When a Zn atom (bonded to 4 O; 3.34 Å from the defect) at interstitial H (charge -1; as H on metal; nearest metals Ga at 1.6 Å, Zn at 2.0 Å, Zn at 2.1 Å, Zn at 3.2 Å and Zn at 3.3 Å) in In-Ga-Zn oxide (amorphous, 1:3:6 metal atomic ratio) is calculated with HSE06 on r²SCAN geometries (remark: such values missed their lab check; a learned potential made the glass; usually not the lowest form at this charge), the QCC C_Q for Zn-67 is -13.3 MHz.

When a Zn atom (bonded to 4 O; 2.62 Å from the defect) at interstitial H (charge -1; as H on metal; nearest metals Ga at 1.5 Å, Zn at 2.6 Å, Ga at 3.0 Å, Ga at 3.0 Å and Ga at 3.1 Å) in amorphous In-Ga-Zn oxide (In:Ga:Zn = 1:3:2) is calculated with LAK on r²SCAN geometries (remark: such values missed their lab check; a learned potential made the glass; usually not the lowest form at this charge), the QCC C_Q for Zn-67 is 15.8 MHz.